Simulation summary

According to r²SCAN+rVV10, CdSnO3 (Cmcm) has an average volume per atom of 12 Å³ per atom.
At the PBEsol+DMFT level, calcium copper oxide (Ca<sub>2</sub>CuO<sub>3</sub>) (Immm, no. 71) (under uniaxial strain of +1% in the [001] direction) shows a largest lasting magnetic moment of any d shell in the paramagnetic regime of 0.755 μB and a maximum instantaneous local moment of a d shell of 0.907 μB.
According to DFT-HSE06, TaVSi (Imma) has an average DOS within approximately ±0.2 eV of the Fermi level of 0.393 states/eV per atom.
According to DFT-PBEsol, B<sub>5</sub>Al<sub>3</sub>P<sub>5</sub>As<sub>3</sub> (P3m1, no. 156) has a Debye temperature derived from elastic moduli of 590.7 K.
At the SCAN+rVV10 level, BaAgBiSeS<sub>2</sub> (Pm, no. 6) (remark: doubtful: it includes the strain energy of another functional's geometry) shows a mixing energy relative to BaAgBiSe<sub>3</sub> and BaAgBiS<sub>3</sub> in the P21/m structure of 12.32 meV per atom.
According to DFT-HSE06, silver tungsten sulfide (Ag<sub>2</sub>WS<sub>4</sub>) (I-42m, no. 121) (uniaxial strain ∥ [100]: +3%, transverse dimensions constant) has a calculated minimum direct energy gap of 2.478 eV.
At the HSEsol+SOC level, Ga<sub>3</sub>BP<sub>3</sub>Sb (Amm2, no. 38) shows a calculated minimum direct energy gap of 1.368 eV.
According to SCAN+rVV10, PrHI<sub>2</sub> (P6<sub>3</sub>/mmc, no. 194) has a net spin moment of 0.5 μB/atom.